Simulation summary

Sc₇BCl₁₂ (R-3), Sc-site Hf (Hf_Sc) (next to 6 Cl), substitution level 1/14 by HSE06 (remark: doubtful: it includes the strain energy of another functional's geometry) → energy of substitution 1.95 eV
Mo₂CoNiSi₂ (R3m), Si-site Sn (Sn_Si) (4-fold site), substitution level 1/8 by PBEsol → energy of substitution 0.83 eV